Computed values

* a single Rh adatom on monolayer 1T-SnS2: rev-vdW-DF2 (remark: the same calculation in r2SCAN+rVV10 missed its lab check on barriers) lowest-barrier direction's hop activation energy 1.615 eV
* reaction Hf(HN(CH3)2)(N(CH3)2)Cp(NH)* → Hf(N(CH3)2)Cp(NH)* + HN(CH3)2* on Hf/N-terminated HfN(100): optB88-vdW//rev-vdW-DF2 (remark: the same calculation in rev-vdW-DF2 missed its lab check) activation barrier relative to the adsorbed reactant 0.09 eV
* non-crystalline In-Ga oxide of metal composition In:Ga = 1:5, Ga atom (bonded to 4 O; to 5 O without the defect; 2.44 Å from the defect) at an O vacancy (charge +2; the missing O was bonded to 1 In and 2 Ga; nearest metals Ga at 2.2 Å, Ga at 2.4 Å, Ga at 2.8 Å, Ga at 2.8 Å and In at 2.9 Å): HSE06 on r2SCAN geometries (remark: such values missed their lab check; a learned potential made the glass) ⁷¹Ga NMR quadrupolar coupling parameter C_Q -16.6 MHz
* non-crystalline In-Zn oxide of metal composition In:Zn = 2:1, In atom (neighbours O at 2.13, 2.15, 2.19 and 2.20 Å; H at 1.74 Å; nearest metal Zn at 3.15 Å; 1.74 Å from the defect) at an O vacancy holding two H (charge 0; as two H on metals; the missing O was bonded to 1 In and 2 Zn; nearest metals Zn at 2.0 Å, In at 2.1 Å, Zn at 2.3 Å, In at 3.4 Å and In at 3.4 Å): r2SCAN ΔSCF (remark: not checked against measurements; a learned potential made the glass) In 3d core-level shift (CLS) from the mean In binding energy in the pristine film 0.02 eV
* hexagonal La2O3 in P-3m1, N on O's site next to Si on La's site, in its lowest form at each charge: DFT-r2SCAN (remark: not checked against measurements) minimum eigenvalue of the elastic dipole tensor P(q = +2), electron chemical potential at the VBM (positive for a defect that expands the host) -14.5 eV, intermediate principal value of the elastic dipole tensor (positive = expansive) for charge state +2, Fermi level at the VBM -6.3 eV, largest principal elastic dipole component, q = +2, Fermi level referenced to and set at the VBM (positive sign for lattice dilation) 3.7 eV
* α-cristobalite SiO<sub>2</sub>(101) with a single-silanol density of 4.9 nm⁻², reaction In-O-H* + ZnEt2 → In-O-ZnEt* + C2H6 (next cycle's ligand exchange; following O-H* + InMe3 → O-InMe2* + CH4 and then O-InMe2* + H2O → O-InMe(OH)* + CH4 and then O-InMe(OH)* + H2O → O-In(OH)2* + CH4; the grafted In is bonded to one O and one OH of the surface), lateral cell size 1.63 nm²: RPBE//r2SCAN+rVV10 (remark: r2SCAN+rVV10 missed its lab check on barriers; the starting surface has a lower form) intrinsic activation energy (adsorbed state to transition state) 1.06 eV, TS energy relative to isolated reactants 1.28 eV, overall barrier for reaction and desorption, taken as the largest uphill energy difference from any earlier to any later state 1.28 eV
* non-crystalline In-Zn oxide of metal composition In:Zn = 1:1, Zn atom (neighbours O at 1.93, 1.97 and 2.20 Å; H at 1.59 Å; nearest metal Zn at 2.78 Å; 1.59 Å from the defect) at an O vacancy with one H 2.2 Å away (charge -1; as H on metal; the missing O was bonded to 2 In and 1 Zn; the metals nearest to the vacant site are In at 1.6 Å, In at 1.8 Å, Zn at 2.3 Å, In at 3.2 Å and In at 3.3 Å): LAK ΔSCF on r2SCAN geometries (remark: not checked against measurements; a learned potential made the glass; the structure isn't a minimum in HSE06; it may ionize in a larger cell; metals trap two of the electrons, and in HSE06 such forms are almost never as stable as charge +1; without the cell's charged background, about 0.2 eV higher per unit of positive charge) Zn 2p core-level shift (CLS) from the mean Zn binding energy in the pristine film 0.33 eV
* Ge(OH)(Me-amd) + e⁻ → Ge(OH)⁻ + Me-amd (gas-phase DEA), Me-amd: N,N'-dimethylacetamidinato: CCSD(T)//ωB97X-D3(BJ) (remark: not checked against measurements) E<sub>th</sub> (thermochemical, 0 K) 3.11 eV
* 3C-SiC in F-43m, Mg<sub>C</sub>, off-site Mg (Mg_i-vacancy-like), q = +1, spin moment 1 μ<sub>B</sub> per defect, n<sub>def</sub> = 1×10²⁰ cm⁻³, T = 300 K, BTE-RTA, carrier scattering not included: r2SCAN + T-matrix and Boltzmann transport (remark: this method missed its lab check on dopants that give free carriers; the defect's scattering is probably a little low; leaves out scattering by the defect's spin or reorientation; may not be converged in the phonon mesh; rough, as its electronic state depends on the k-points) phonon frequency at 50% cumulative lattice thermal conductivity 1.7 THz, cutoff phonon mean free path for 50% accumulation of κ<sub>lat</sub> 2900 nm
* gaseous TeBr(NH2), name: amidobromotellurium: binary-encounter-Bethe (BEB) theory on G0W0 levels//ωB97X-D3(BJ) (remark: not checked against measurements) electron collisional ionisation rate coefficient in a Maxwellian plasma with kT_e = 2 eV 8e-16 m³/s, electron collisional ionisation rate coefficient in a Maxwellian plasma with kT_e = 3 eV 5.1e-15 m³/s, electron collisional ionisation rate coefficient in a Maxwellian plasma with kT_e = 5 eV 2.6e-14 m³/s, electron collisional ionisation rate coefficient in a Maxwellian plasma with kT_e = 10 eV 1.1e-13 m³/s
* freestanding (101)-oriented HfO<sub>2</sub> thin film 8 cation layers thick, cut from the ferroelectric orthorhombic Pca2_1 phase, polar axis [001], H<sub>2</sub>O-covered surfaces (5 H<sub>2</sub>O/36 Å² each): one-shot HSE06 on r2SCAN+rVV10 orbitals and geometries (remark: not checked against measurements; some molecules are loosely bound and turn easily; sensitive to the arrangement of H; the k-mesh can miss a band edge) ionisation potential at the positive polar surface 4.40 eV
* Ge dangling bond with two Ge and one O back bonds near the Ge(001)/SiO<sub>2</sub> interface, 0.6 Å into the Ge from interface 1, total charge +1, reaction: Ge-H + H in a bond of the channel → bare Ge + H2: DFT-r2SCAN (remark: one path at one site in one model; an end point may not be fully relaxed; r2SCAN's zero-point terms may not suit the hybrids; not checked against measurements) energy at the top of the reaction barrier, taking an isolated uncharged dangling bond plus free H<sub>2</sub> plus a hole at the germanium valence-band top as zero 0.86 eV
* (110) face of bare tantalum, ordered monolayer of the carboxylic acid C8H8O2 (R-COOH → RCOO* + ½ H2, R = benzyl), molecules packed at 3.72 per nm², 2 to a cell: r2SCAN+rVV10 on rev-vdW-DF2 geometries (remark: not checked against measurements; a carboxylate has bent over, and binds through its carbon too) energy change per molecule on reaction of the gas with the uncoated surface (negative if energy is released) -4.30 eV
* non-crystalline In-Zn oxide of metal composition In:Zn = 1:2, Zn atom (bonded to 4 O; 3.44 Å from the defect) at an O vacancy with one H 2.4 Å away (charge -1; as H on metal; the missing O was bonded to 2 In and 2 Zn; the metals nearest to the vacant site are In at 1.8 Å, Zn at 2.2 Å, In at 2.4 Å, Zn at 2.4 Å and Zn at 3.5 Å): DFT-r2SCAN (remark: not checked against measurements; a learned potential made the glass; it may ionize in a larger cell; metals trap two of the electrons, and in HSE06 such forms are almost never as stable as charge +1; without the cell's charged background, about 0.2 eV higher per unit of positive charge; with the core hole its sign may differ) initial-state chemical shift of the Zn 1s binding energy from its mean in the defect-free film -0.08 eV, initial-state contribution to the Zn 1s binding energy shift, referenced to the same atom with no defect present 0.00 eV
* bare (10-10) surface of GaN, ordered monolayer of the carboxylic acid C9H18O2 (R-COOH → RCOO* + H*, R = octyl, H* on a surface anion), molecules packed at 2.43 per nm², 2 to a cell: rev-vdW-DF2 (remark: this kind of calculation missed its lab check) ML thickness (top atom of uncoated substrate to top atom of film, leaving out H) 6.4 Å
* monoclinic ZrO2 in P21/c, Cl on O's site next to Nb on Zr's site, charge 0, spin 1, on the O site with 3 Zr at a mean 2.09 Å, about C1 symmetry, nucleus: Cl with 1 Nb at 2.36 Å, 2 Zr at 2.44 to 2.62 Å and 3 O at 2.65 to 2.71 Å, part of the defect, 2.36 Å from the atom with the most spin: DFT-HSE06 (remark: the isotropic part lacks core polarization; in a test radical the isotropic part was over 25% off the all-electron value) ³⁵Cl isotropic hyperfine coupling constant -2.69 MHz, b(³⁵Cl) (with A∥ = a + 2b) -1.08 MHz